Simulation summary

crystal; space group; case; method; remark; top optical phonon [cm-1]
FePd; I41/amd; -; r2SCAN; without LO-TO splitting; 218
tetragonal Ta3Tl; P4/mmm, #123; 1.5 GPa; HISS; without LO-TO splitting; 194
orthorhombic FePt5; Cmmm, #65; -; PBEsol; without LO-TO splitting; 204
tetragonal FeNi5; P4/mmm, #123; -; MACE-MPA-0 (machine-learned potential); without LO-TO splitting; 265